Computed values

HSE06@PBE run on SiGe(010) surface (space group Cm), 5.9 Å thick hydrogen-passivated film finished: theoretical electronic band gap = 2.12 eV; vs lab value: Si0.5Ge0.5 (alloy, amorphous): optical gap 1.45 eV (film, hydrogenated a-Si,Ge:H, about 50 at.% Ge, glow discharge, Tauc plot)
DFT-PBEsol run on ZnMg3Ca2 (space group R-3m), neutral antisite Zn on the Mg sublattice (Zn_Mg), simulation box of 24 atoms finished: near-Fermi-level density of states (DOS, window half-width ≈ 0.4 eV) = 0.650 states/eV per atom
DFT-PBEsol run on ScNi2Zn (space group P4/mmm), (110) surface, 8.8 Å film finished: near-Fermi-level density of states (DOS, window half-width ≈ 0.2 eV) = 0.471 states/eV per atom
HISS run on Al2Ga2NP3(11-20) surface (space group R3m), 3.7 Å thin film finished: theoretical electronic band gap = 3.38 eV
DFT (LDA) run on Ti2Pt3Zn2 (space group R-3m), (10-11) surface, 11.2 Å film finished: electron work function = 3.63 eV
AM05 run on TlMgCsTe2(010) surface (space group C2/m), 4.7 Å thin film finished: valence band maximum below the vacuum level = 3.66 eV
MACE-MPA-0 (machine-learned potential) run on SnCuPd4(010) surface (space group C2/m), 8.6 Å thin film finished: specific surface energy = 1.30 J m-2
PET-OMAD-S+D3(BJ) (machine-learned potential) run on Al4InAs4Sb (space group R3m) (remark: without LO-TO splitting) finished: top zone-centre optical mode = 375 cm-1
DFT (LDA) run on Ga2WHf2(100) surface (space group P4/mbm), 6.9 Å thin film (remark: doubtful: it includes the strain energy of another functional's geometry) finished: specific surface energy = 2.63 J m-2
PET-OMat-S (machine-learned potential) run on MnZr3Sc3Sb2 (space group P-62m) finished: bulk modulus K = 84 GPa
r2SCAN+D3(BJ) run on Sc5SiS5(100) surface (space group C2/m), 16.5 Å thin film finished: near-Fermi-level density of states (DOS, window half-width ≈ 0.2 eV) = 0.317 states/eV per atom
DFT (LDA) run on PdBaO3(10-10) surface (space group P63mc), 4.9 Å thin film finished: valence band maximum below the vacuum level = 3.31 eV
OFR2 run on awaruite (FeNi3), Bi substitutional on Ni (Bi_Ni), sublattice concentration 1/24 (remark: doubtful) finished: M_tot per cell = 37.58 μ_B
N12 run on CuGePSe (space group R3m), neutral antisite P on the Se sublattice (P_Se), simulation box of 28 atoms finished: near-Fermi-level density of states (DOS, window half-width ≈ 0.4 eV) = 0.229 states/eV per atom
PET-OMat-S (machine-learned potential) run on Pt3Fe2V (space group P4/mmm) finished: formation energy per atom = -0.35 eV per atom
r2SCAN+D3(BJ) run on In8Te3Se4S (space group Pm) finished: unit-cell parameter a = 7.106 Å, lattice parameter b = 4.124 Å, c = 17.32 Å